First-principles data

formula  theory  remark  electron injection barrier [eV]  hole injection barrier [eV]
rhombohedral ScBO₃(101̄4) with a hexagonal Ti(101̄0) overlayer  r2SCAN+rVV10 with HSE06 band edges  this method failed a lab check: a barrier's change between two metals on one substrate  1.55  4.77
ErAu2 on InGaP2(001)  r2SCAN with HSE06 band edges  this method failed its lab check; 4f levels left out  0.40  1.33
cubic Y₂O₃(110) with a cubic Pb(110) overlayer  r2SCAN+rVV10 with HSE06 band edges  this method failed a lab check: a barrier's change between two metals on one substrate  1.85  3.83
Pmmn TaNi3(001) on R-3c AlF3(10-11)  r2SCAN+rVV10 with HSE06 band edges  this method failed a lab check: a barrier's change between two metals on one substrate  3.97  6.78